r²SCAN run on non-crystalline In-Zn oxide of metal composition In:Zn = 2:1, nearest metal to an H on metal at an O vacancy holding two H (charge 0) (remark: such values missed their lab check, which had only other elements; a learned potential made the glass; some sites aren't minima in HSE06; some sites include a lasting rearrangement of the glass) finished: mean absolute ¹¹⁵In NQCC (C_Q) for 12 sites occupied by In = 240 MHz, smallest absolute ¹¹⁵In quadrupole coupling constant C_Q among 12 sites where the atom is In = 65 MHz, unsigned quadrupolar coupling C_Q of the ¹¹⁵In nucleus, greatest value among 12 sites where the species is In = 396 MHz, 1σ dispersion in the magnitude of C_Q (e²qQ/h) for ¹¹⁵In over 12 indium sites = 100 MHz, magnitude of the ¹¹⁵In quadrupole coupling constant C_Q (e²qQ/h), mean of 6 sites bonded to 4 O and 1 H = 207 MHz, magnitude of the ¹¹⁵In quadrupole coupling constant C_Q (e²qQ/h), mean of 5 sites bonded to 5 O and 1 H = 307 MHz
HSE06 on r²SCAN geometries run on non-crystalline In–Ga–Zn oxide with [In]:[Ga]:[Zn] = 3:1:2, metal with a share of the trapped electrons at an O vacancy (charge 0) (remark: such values missed their lab check, which had only other elements; a learned potential made the glass; some sites may ionize in a larger cell; some sites include a lasting rearrangement of the glass) finished: mean absolute ¹¹⁵In NQCC (C_Q) for 31 sites occupied by In = 247 MHz, smallest absolute ¹¹⁵In quadrupole coupling constant C_Q among 31 sites where the atom is In = 104 MHz, unsigned quadrupolar coupling C_Q of the ¹¹⁵In nucleus, greatest value among 31 sites where the species is In = 593 MHz, 1σ dispersion in the magnitude of C_Q (e²qQ/h) for ¹¹⁵In over 31 indium sites = 111 MHz, mean abs(C_Q) of ¹¹⁵In bonded to 3 O (6 sites) = 330 MHz, mean abs(C_Q) of ¹¹⁵In bonded to 4 O (14 sites) = 251 MHz
r²SCAN run on non-crystalline In-Ga oxide of metal composition In:Ga = 2:1, metal with a share of the trapped electrons at interstitial H (charge -1; with two electrons trapped on metals) (remark: such values missed their lab check, which had only other elements; a learned potential made the glass; some sites may ionize in a larger cell; some sites aren't minima in HSE06; some sites include a lasting rearrangement of the glass; most sites are probably less stable than at charge +1) finished: mean absolute ¹¹⁵In NQCC (C_Q) for 48 sites occupied by In = 271 MHz, smallest absolute ¹¹⁵In quadrupole coupling constant C_Q among 48 sites where the atom is In = 59 MHz, unsigned quadrupolar coupling C_Q of the ¹¹⁵In nucleus, greatest value among 48 sites where the species is In = 470 MHz, 1σ dispersion in the magnitude of C_Q (e²qQ/h) for ¹¹⁵In over 48 indium sites = 97 MHz, mean abs(C_Q) of ¹¹⁵In bonded to 3 O (8 sites) = 315 MHz, mean abs(C_Q) of ¹¹⁵In bonded to 4 O (27 sites) = 274 MHz
LAK on r²SCAN geometries run on non-crystalline In–Ga–Zn oxide with [In]:[Ga]:[Zn] = 1:1:4, metal with a share of the trapped electrons at an O vacancy (charge 0) (remark: such values missed their lab check, which had only other elements; a learned potential made the glass; some sites may ionize in a larger cell) finished: mean absolute ¹¹⁵In NQCC (C_Q) for 8 sites occupied by In = 223 MHz, smallest absolute ¹¹⁵In quadrupole coupling constant C_Q among 8 sites where the atom is In = 111 MHz, unsigned quadrupolar coupling C_Q of the ¹¹⁵In nucleus, greatest value among 8 sites where the species is In = 378 MHz, 1σ dispersion in the magnitude of C_Q (e²qQ/h) for ¹¹⁵In over 8 indium sites = 87 MHz
LAK on r²SCAN geometries run on non-crystalline In–Ga–Zn oxide with [In]:[Ga]:[Zn] = 2:1:2, nearest metal to an H on metal at an O vacancy holding two H (charge 0) (remark: such values missed their lab check, which had only other elements; a learned potential made the glass; some sites include a lasting rearrangement of the glass) finished: mean absolute ¹¹⁵In NQCC (C_Q) for 7 sites occupied by In = 281 MHz, smallest absolute ¹¹⁵In quadrupole coupling constant C_Q among 7 sites where the atom is In = 113 MHz, unsigned quadrupolar coupling C_Q of the ¹¹⁵In nucleus, greatest value among 7 sites where the species is In = 465 MHz, 1σ dispersion in the magnitude of C_Q (e²qQ/h) for ¹¹⁵In over 7 indium sites = 131 MHz